First-principles data

When the (112) surface of Bi16O25 [I-42m] is calculated with r²SCAN (remark: perhaps lowered by a distortion), the surface energy is 0.3 J/m².
When Fe15Ge8O36 [P-1, #2] is calculated with r2SCAN+U, the density is 5.00 g/cm³ and the energy above competing phases is 19 meV/atom.
When a HgTa2O6(010) slab [Pbcn, #60] is calculated with r2SCAN+rVV10, the ionization potential is 8.3 eV.
When Sc11Ga20VO48 [F222] is calculated with r²SCAN, the bulk modulus is 180 GPa.